Crystal; Symmetry; System; Method; E_form [eV per atom]; experimental value
magnesium chromite; Fd-3m; -; r2SCAN; -2.64; formation enthalpy -1786.1 kJ/mol, or -2.6445 eV/atom (298 K)
Sr-Pt-Ga compound SrPtGa; Pnma; no spin; r2SCAN; -0.87; -
LiAg4F5 (lithium silver fluoride); I4; -; r2SCAN+rVV10; -1.56; -
hexagonal lanthanum sesquioxide; -; -; r2SCAN; -3.68; formation enthalpy -1793.7 kJ/mol, or -3.7181 eV/atom (A-type hexagonal)
Li2CdGeO4; Pmn21; -; r2SCAN; -1.94; -
Li2MgCl4 (lithium magnesium chloride); Imma; -; r2SCAN+rVV10; -2.17; -
Fe2NaGeN; Cmcm; -; r2SCAN; -0.07; -
Ti-Tc-Fe compound Ti2TcFe; Fm-3m; -; r2SCAN; -0.37; -
Co-Zn compound Co3Zn5; Cmmm; -; r2SCAN; 0.00; -
LaMnSi2; Cmcm; -; PBEsol; -0.63; -
BeAl2SiN4; Pc; -; r2SCAN+rVV10; -1.55; -
ScInTe2 (scandium indium telluride); R-3m; -; r2SCAN+rVV10; -0.99; -
RbNaS; P4/nmm; -; r2SCAN+rVV10; -1.30; -
In2SnO5 (indium tin oxide); Pnnm; -; r2SCAN; -1.70; -
CuAl2-type iron distannide; -; -; r2SCAN; 0.12; -
BaP3 (barium phosphide); C2/m; -; r2SCAN; -0.84; -
ScI2Cl; C2/m; -; r2SCAN+rVV10; -1.77; -
hexagonal antiperovskite Ba3SbN; P63/mmc; -; r2SCAN; -1.09; -
Heusler InPd2Sc; Fm-3m; -; r2SCAN+rVV10; -0.89; -
SrZrP2O8; P-1; -; r2SCAN; -3.06; -
BaAs2P; C2; -; r2SCAN+rVV10; -0.78; -
SrCoF6 (strontium cobalt fluoride); R-3m; -; r2SCAN+U; -2.76; -
Sc2GeTe; R-3m; -; r2SCAN+rVV10; -1.20; -
Ni-Ir compound Ni3Ir2; R-3m; -; r2SCAN; 0.04; -